formula & system & theory & remark & result \\
\hline
HfAl$_{2}$O$_{5}$ glass & one triplet O2 molecule, at one cell's bottleneck, in a ring of 3 Al, 2 Hf and 5 O atoms, centred 1.55 Å from the nearest atom of the undisturbed glass, closest contact O to Al 2.09 Å & rev-vdW-DF2 on r²SCAN+rVV10 geometries & not checked against measurements; a learned potential made the glass; bonds of the glass change; the search can miss sites where the gas takes an electron or reacts; for the intact gas, which may also react with the glass; the gas is partly an ion, which semilocal DFT favours; the barrier is only a lower bound for its path; a lower path may be missing & permeation activation energy E$_{P}$ (maximum along the most favorable pathway through the glass, measured from the free gas) 3.54 eV; E$_{a}$ for diffusion (highest transition state on the easiest route through the glass vs. the most stable site) 2.84 eV \\
amorphous TiSi2O6 & one NO molecule & PBE0-D3(BJ) on r²SCAN+rVV10 geometries & not checked against measurements; a learned potential made the glass; the search can miss sites where the gas takes an electron or reacts; in some cells the top is approximate, as no saddle converged & gas permeation barrier, taken as the maximum insertion energy along the easiest path through the glass with respect to the free gas (median of 5 supercells) 0.88 eV \\
amorphous GeO2 & one HF molecule & r²SCAN on r²SCAN+rVV10 geometries & not checked against measurements; a learned potential made the glass; in some cells a lower path may be missing, or the gas reacts beyond the saddle, or one of the path's saddles is unconfirmed, so the barrier may be too low & gas permeation barrier, taken as the maximum insertion energy along the easiest path through the glass with respect to the free gas (median of 5 supercells) -0.04 eV; median of E$_{TS}$ − E$_{min}$ for diffusion over 5 cells (TS: highest point of the easiest path through the glass, min: lowest-energy site) 0.60 eV \\
GeSe$_{2}$ glass & one HF molecule, one amorphous cell, at the diffusion path's bottleneck, nearest atom 2.07 Å from its center in the gas-free matrix, minimum penetrant–matrix distance H–Se 2.05 Å & PBE0-D3(BJ) on r²SCAN+rVV10 geometries & not checked against measurements; a learned potential made the glass; a lower path may be missing & permeation activation energy E$_{P}$ (maximum along the most favorable pathway through the glass, measured from the free gas) 0.19 eV; E$_{a}$ for diffusion (highest transition state on the easiest route through the glass vs. the most stable site) 0.58 eV \\
a-SiO_x with x = 1.5 (simulation cell: Si$_{44}$O$_{66}$) & one Ar atom, at one cell's bottleneck, in a ring of 6 Si and 6 O atoms, centred 1.95 Å from the nearest atom of the undisturbed glass, closest contact Ar to O 2.48 Å & r²SCAN+rVV10 & not checked against measurements; the glass is a bond-switching model & permeation activation energy E$_{P}$ (maximum along the most favorable pathway through the glass, measured from the free gas) 2.11 eV; E$_{a}$ for diffusion (highest transition state on the easiest route through the glass vs. the most stable site) 2.42 eV; zero-point energy (ZPE) correction to the energy barrier for permeation 0.03 eV \\
MgAl$_{2}$O$_{4}$ glass & one He atom, at one cell's bottleneck, in a ring of 3 Al, 1 Mg and 4 O atoms, centred 1.68 Å from the nearest atom of the undisturbed glass, closest contact He to Al 1.93 Å & rev-vdW-DF2 on r²SCAN+rVV10 geometries & not checked against measurements; a learned potential made the glass & permeation activation energy E$_{P}$ (maximum along the most favorable pathway through the glass, measured from the free gas) 1.65 eV; E$_{a}$ for diffusion (highest transition state on the easiest route through the glass vs. the most stable site) 1.33 eV \\
Al$_{2}$O$_{3}$ glass & one triplet O2 molecule, at one cell's bottleneck, in a ring of 5 Al and 5 O atoms, centred 1.92 Å from the nearest atom of the undisturbed glass, closest contact O to Al 2.14 Å & PBE0-D3(BJ) on r²SCAN+rVV10 geometries & not checked against measurements; a learned potential made the glass; the search can miss sites where the gas takes an electron or reacts; for the intact gas, which may also react with the glass; the gas is partly an ion, which semilocal DFT favours; some of the gas's spin passes to the glass; a lower path may be missing & permeation activation energy E$_{P}$ (maximum along the most favorable pathway through the glass, measured from the free gas) 4.33 eV; E$_{a}$ for diffusion (highest transition state on the easiest route through the glass vs. the most stable site) 3.61 eV \\
Al$_{2}$SiO$_{5}$ glass & one Kr atom & PBE0-D3(BJ) on r²SCAN+rVV10 geometries & not checked against measurements; a learned potential made the glass; in some cells one of the path's saddles is unconfirmed, so the barrier may be too low & gas permeation barrier, taken as the maximum insertion energy along the easiest path through the glass with respect to the free gas (median of 5 supercells) 3.43 eV \\
CaMgSi$_{2}$O$_{6}$ glass & one He atom, at one cell's bottleneck, in a ring of 1 Ca, 2 Mg, 3 Si and 6 O atoms, centred 1.65 Å from the nearest atom of the undisturbed glass, closest contact He to Ca 2.12 Å & r²SCAN on r²SCAN+rVV10 geometries & not checked against measurements; a learned potential made the glass; bonds of the glass change & permeation activation energy E$_{P}$ (maximum along the most favorable pathway through the glass, measured from the free gas) 0.87 eV; E$_{a}$ for diffusion (highest transition state on the easiest route through the glass vs. the most stable site) 0.81 eV \\
Ta$_{3}$N$_{5}$ glass & one He atom, at one cell's bottleneck, in a ring of 5 Ta and 5 N atoms, centred 1.91 Å from the nearest atom of the undisturbed glass, closest contact He to Ta 2.10 Å & r²SCAN on r²SCAN+rVV10 geometries & not checked against measurements; a learned potential made the glass; bonds of the glass change & permeation activation energy E$_{P}$ (maximum along the most favorable pathway through the glass, measured from the free gas) 1.64 eV; E$_{a}$ for diffusion (highest transition state on the easiest route through the glass vs. the most stable site) 1.58 eV \\
amorphous As2Se3 & one triplet O2 molecule, at one cell's bottleneck, centred 2.51 Å from the nearest atom of the undisturbed glass, closest contact O to As 2.64 Å & PBE0-D3(BJ) on r²SCAN+rVV10 geometries & not checked against measurements; a learned potential made the glass; the search can miss sites where the gas takes an electron or reacts; what the saddle joins is unconfirmed; the barrier is only a lower bound for its path & permeation activation energy E$_{P}$ (maximum along the most favorable pathway through the glass, measured from the free gas) 0.96 eV; E$_{a}$ for diffusion (highest transition state on the easiest route through the glass vs. the most stable site) 0.92 eV \\
ZrO$_{2}$ glass & one triplet O2 molecule, one amorphous cell, at the diffusion path's bottleneck, nearest atom 0.95 Å from its center in the gas-free matrix, minimum penetrant–matrix distance O–Zr 2.18 Å & PBE0-D3(BJ) on r²SCAN+rVV10 geometries & not checked against measurements; a learned potential made the glass; bonds of the glass change; the search can miss sites where the gas takes an electron or reacts; for the intact gas, which may also react with the glass; the gas reacts beyond the saddle; a structure isn't fully relaxed; the gas is partly an ion, which semilocal DFT favours; some of the gas's spin passes to the glass; the top is approximate, as no saddle converged & permeation activation energy E$_{P}$ (maximum along the most favorable pathway through the glass, measured from the free gas) 3.75 eV; E$_{a}$ for diffusion (highest transition state on the easiest route through the glass vs. the most stable site) 2.67 eV \\
amorphous organosilicate dielectric (SiCOH) averaging 0.33 methyl groups per silicon atom (simulated as Si$_{30}$C$_{10}$O$_{55}$H$_{30}$) & one HCl molecule, one amorphous cell, at the diffusion path's bottleneck, nearest atom 1.07 Å from its center in the gas-free matrix, minimum penetrant–matrix distance H–O 1.76 Å & r²SCAN on r²SCAN+rVV10 geometries & not checked against measurements; the glass is a bond-switching model; one of the path's saddles is unconfirmed, so the barrier may be too low; the top is approximate, as no saddle converged & permeation activation energy E$_{P}$ (maximum along the most favorable pathway through the glass, measured from the free gas) 0.47 eV; E$_{a}$ for diffusion (highest transition state on the easiest route through the glass vs. the most stable site) 0.72 eV \\
amorphous MgSiO3 & one triplet O2 molecule, at one cell's bottleneck, in a ring of 4 Mg, 2 Si and 6 O atoms, centred 1.98 Å from the nearest atom of the undisturbed glass, closest contact O to Mg 2.11 Å & PBE0-D3(BJ) on r²SCAN+rVV10 geometries & not checked against measurements; a learned potential made the glass; bonds of the glass change; the search can miss sites where the gas takes an electron or reacts; counted from a lower form of the glass; the gas is partly an ion, which semilocal DFT favours & permeation activation energy E$_{P}$ (maximum along the most favorable pathway through the glass, measured from the free gas) 2.40 eV; E$_{a}$ for diffusion (highest transition state on the easiest route through the glass vs. the most stable site) 2.55 eV \\
a-SiO_x with x = 1.75 (simulation cell: Si$_{40}$O$_{70}$) & one HF molecule, at one cell's bottleneck, in a ring of 8 Si and 7 O atoms, centred 2.09 Å from the nearest atom of the undisturbed glass, closest contact H to O 1.57 Å & rev-vdW-DF2 on r²SCAN+rVV10 geometries & not checked against measurements; the glass is a bond-switching model; one of the path's saddles is unconfirmed, so the barrier may be too low & permeation activation energy E$_{P}$ (maximum along the most favorable pathway through the glass, measured from the free gas) 0.28 eV; E$_{a}$ for diffusion (highest transition state on the easiest route through the glass vs. the most stable site) 0.73 eV \\
amorphous ZnSnO3 & one H2 molecule, at one cell's bottleneck, centred 1.38 Å from the nearest atom of the undisturbed glass, closest contact H to Zn 1.87 Å & PBE0-D3(BJ) on r²SCAN+rVV10 geometries & not checked against measurements; a learned potential made the glass; bonds of the glass change; for the intact gas, which may also react with the glass; the gas reacts beyond the saddle; the energy may include a settling of the glass & permeation activation energy E$_{P}$ (maximum along the most favorable pathway through the glass, measured from the free gas) 1.54 eV; E$_{a}$ for diffusion (highest transition state on the easiest route through the glass vs. the most stable site) 1.31 eV \\
GeS$_{2}$ glass & one HCl molecule, one amorphous cell, at the diffusion path's bottleneck, nearest atom 2.56 Å from its center in the gas-free matrix, minimum penetrant–matrix distance H–S 1.97 Å & rev-vdW-DF2 on r²SCAN+rVV10 geometries & not checked against measurements; a learned potential made the glass; for the intact gas, which may also react with the glass & permeation activation energy E$_{P}$ (maximum along the most favorable pathway through the glass, measured from the free gas) 0.55 eV; E$_{a}$ for diffusion (highest transition state on the easiest route through the glass vs. the most stable site) 0.98 eV \\
organosilicate glass (SiCOH) with one methyl group to each Si (modelled as Si22C22O33H66) & one NO molecule, at one cell's bottleneck, centred 1.61 Å from the nearest atom of the undisturbed glass, closest contact O to H 2.47 Å & rev-vdW-DF2 on r²SCAN+rVV10 geometries & not checked against measurements; the glass is a bond-switching model; the search can miss sites where the gas takes an electron or reacts; what the saddle joins is unconfirmed; a lower path may be missing; the top is approximate, as no saddle converged & permeation activation energy E$_{P}$ (maximum along the most favorable pathway through the glass, measured from the free gas) 0.13 eV; E$_{a}$ for diffusion (highest transition state on the easiest route through the glass vs. the most stable site) 0.33 eV \\
Al$_{3}$O$_{3}$N glass & one Kr atom, at one cell's bottleneck, in a ring of 5 Al, 3 N and 2 O atoms, centred 1.85 Å from the nearest atom of the undisturbed glass, closest contact Kr to Al 2.33 Å & r²SCAN on r²SCAN+rVV10 geometries & not checked against measurements; a learned potential made the glass; bonds of the glass change; a lower path may be missing & permeation activation energy E$_{P}$ (maximum along the most favorable pathway through the glass, measured from the free gas) 8.18 eV; E$_{a}$ for diffusion (highest transition state on the easiest route through the glass vs. the most stable site) 4.99 eV \\
B-doped silica glass with B/Si = 4/15 (simulated as Si$_{30}$B$_{8}$O$_{72}$) & one H2O molecule, one amorphous cell, at the diffusion path's bottleneck, nearest atom 2.09 Å from its center in the gas-free matrix, minimum penetrant–matrix distance H–O 1.78 Å & rev-vdW-DF2 on r²SCAN+rVV10 geometries & not checked against measurements; the glass is a bond-switching model; what the saddle joins is unconfirmed; the barrier is only a lower bound for its path; a lower path may be missing & permeation activation energy E$_{P}$ (maximum along the most favorable pathway through the glass, measured from the free gas) 0.24 eV; E$_{a}$ for diffusion (highest transition state on the easiest route through the glass vs. the most stable site) 0.69 eV \\
amorphous SnO2 & one triplet O2 molecule, at one cell's bottleneck, in a ring of 5 Sn and 5 O atoms, centred 1.66 Å from the nearest atom of the undisturbed glass, closest contact O to O 2.20 Å & r²SCAN+rVV10 & not checked against measurements; a learned potential made the glass; bonds of the glass change; the search can miss sites where the gas takes an electron or reacts; one of the path's saddles is unconfirmed, so the barrier may be too low & permeation activation energy E$_{P}$ (maximum along the most favorable pathway through the glass, measured from the free gas) 3.60 eV; E$_{a}$ for diffusion (highest transition state on the easiest route through the glass vs. the most stable site) 3.78 eV; zero-point energy (ZPE) correction to the energy barrier for permeation 0.05 eV \\
SiOCN glass (H atomic fraction 11%, model stoichiometry Si$_{40}$O$_{40}$N$_{18}$C$_{10}$H$_{14}$) & one Ne atom, at one cell's bottleneck, in a ring of 8 Si, 2 C, 1 N and 5 O atoms, centred 2.07 Å from the nearest atom of the undisturbed glass, closest contact Ne to H 2.28 Å & rev-vdW-DF2 on r²SCAN+rVV10 geometries & not checked against measurements; the glass is a bond-switching model & permeation activation energy E$_{P}$ (maximum along the most favorable pathway through the glass, measured from the free gas) 0.50 eV; E$_{a}$ for diffusion (highest transition state on the easiest route through the glass vs. the most stable site) 0.61 eV \\
Sc$_{2}$O$_{3}$ glass & one He atom & r²SCAN on r²SCAN+rVV10 geometries & not checked against measurements; a learned potential made the glass; in some cells a lower path may be missing & gas permeation barrier, taken as the maximum insertion energy along the easiest path through the glass with respect to the free gas (median of 5 supercells) 1.74 eV; median of E$_{TS}$ − E$_{min}$ for diffusion over 5 cells (TS: highest point of the easiest path through the glass, min: lowest-energy site) 1.16 eV \\
Na$_{2}$Si$_{2}$O$_{5}$ glass & one N2 molecule & r²SCAN on r²SCAN+rVV10 geometries & not checked against measurements; a learned potential made the glass; in some cells a lower path may be missing, or what the saddle joins is unconfirmed, or the barrier is only a lower bound for its path, or one of the path's saddles is unconfirmed, so the barrier may be too low & gas permeation barrier, taken as the maximum insertion energy along the easiest path through the glass with respect to the free gas (median of 5 supercells) 1.68 eV; median of E$_{TS}$ − E$_{min}$ for diffusion over 5 cells (TS: highest point of the easiest path through the glass, min: lowest-energy site) 1.48 eV \\